Simulation summary

hybrid DFT (HSE06) predicts that oxygen-deficient wurtzite ZnO (6.25% of O sites vacant, no charge compensation) (fully relaxed Zn48O45 supercell) (remark: not checked against measurements) has a piezoelectric coupling coefficient kt^2 of 5.2 %.

DFT (PBEsol) predicts that wurtzite GaN with Yb on 16.7% of the cation sites (stress-free, one quasi-random Ga40Yb8N48 cell) (remark: not checked against measurements) has a piezoelectric coupling coefficient kt^2 of 5.0 %.

DFT (LDA) gives wurtzite GaN with La on 8.33% of the cation sites ((0001) film at +3% biaxial strain, one quasi-random Ga44La4N48 cell) (remark: not checked against measurements) a piezoelectric coupling coefficient kt^2 of 5.0 %.

DFT (LDA) gives wurtzite AlN with Lu on 8.33% of the cation sites ((0001) film at -2% biaxial strain, one quasi-random Al44Lu4N48 cell) (remark: the same calculation in r2SCAN+rVV10 missed its lab check) a piezoelectric coupling coefficient kt^2 of 5.7 %.

r²SCAN+rVV10 gives wurtzite-structure Zn0.67Mg0.33O with 4.17% cation-site occupancy by zirconium and 4.17% charge-compensating metal-site vacancies (0 GPa, Zn28Mg16Zr2O48 quasirandom supercell, single configuration) (remark: not checked against measurements) a piezoelectric coupling coefficient kt^2 of 21.3 %.

r²SCAN+rVV10 gives wurtzite ZnO with Na on 8.33% of the cation sites and In on 8.33% of the cation sites (stress-free, one quasi-random Zn40Na4In4O48 cell) (remark: not checked against measurements) a piezoelectric coupling coefficient kt^2 of 11.6 %.

DFT (PBEsol) gives wz-ZnO with a cation-site Cd concentration of 25% ((0001) film, εxx = εyy = +2%, single SQS cell (Zn36Cd12O48)) (remark: not checked against measurements; the gap is narrow, which makes responses unsure) a piezoelectric coupling coefficient kt^2 of 14.2 %.

r²SCAN+rVV10 predicts that wz-GaN with a cation-site Lu concentration of 16.7% ((0001) film, εxx = εyy = -1%, single SQS cell (Ga40Lu8N48)) (remark: not checked against measurements) has a piezoelectric coupling coefficient kt^2 of 3.2 %.

r²SCAN+rVV10 gives wurtzite AlN with 12.5% Ca and 12.5% Zr on the cation sublattice (0 GPa, Al36Ca6Zr6N48 quasirandom supercell, single configuration) (remark: this method missed its lab check) a piezoelectric coupling coefficient kt^2 of 13.3 %.

DFT (r2SCAN) predicts that wurtzite GaN with Sc on 41.7% of the cation sites ((0001) film at -2% biaxial strain, one quasi-random Ga28Sc20N48 cell) (remark: not checked against measurements) has a piezoelectric coupling coefficient kt^2 of 4.3 %.

hybrid DFT (HSE06) predicts that wurtzite-phase AlN in which 12.5% of the cations are replaced by magnesium and 12.5% by zirconium, with the substituents filling neighboring basal cation layers one by one (fully relaxed Al36Mg6Zr6N48 supercell) (remark: the same calculation in r2SCAN+rVV10 missed its lab check) has a piezoelectric coupling coefficient kt^2 of 6.1 %.

hybrid DFT (HSE06) predicts that w-Al0.67Sc0.33N:(Be,O) with Be substituting 8.33% of cations and O substituting 8.33% of anions (0 GPa, Al28Sc16Be4N44O4 quasirandom supercell, single configuration) (remark: the same calculation in r2SCAN+rVV10 missed its lab check; functionals disagree widely) has a piezoelectric coupling coefficient kt^2 of 20.5 %.

DFT (PBEsol) gives wurtzite AlN with Y on 25% of the cation sites, with the dopants confined to every second basal plane (stress-free, Al36Y12N48 cell) (remark: the same calculation in r2SCAN+rVV10 missed its lab check) a piezoelectric coupling coefficient kt^2 of 8.7 %.

DFT (LDA) predicts that wz-Al0.67Sc0.33N with a cation-site La concentration of 8.33% ((0001) film, εxx = εyy = +2%, single SQS cell (Al28Sc16La4N48)) (remark: the same calculation in r2SCAN+rVV10 missed its lab check) has a piezoelectric coupling coefficient kt^2 of 28.7 %.

DFT (r2SCAN) gives wz-Ga0.75Sc0.25N with a cation-site Al concentration of 33.3% (0 GPa, Ga20Al16Sc12N48 quasirandom supercell, single configuration) (remark: not checked against measurements) a piezoelectric coupling coefficient kt^2 of 9.6 %.

r²SCAN+rVV10 gives wurtzite ZnO with Cd on 33.3% of the cation sites (stress-free, one quasi-random Zn32Cd16O48 cell) (remark: not checked against measurements) a piezoelectric coupling coefficient kt^2 of 11.5 %.